crystal  system  functional  remark  bond distance of the new Ni-N bond in the final state [Å]
amorphous Si3N4 with 4.3 NH2 and 4.3 NH per nm²  reaction N-H* + NiCp2 → N-Ni(C5H5)* + CpH (NiCp2 = bis(cyclopentadienyl)nickel), 1.16 nm² cell  r2SCAN+rVV10  its edge-sharing tetrahedra may be unusually reactive; one patch of a glass that a learned potential made; the slab has a lower form  1.81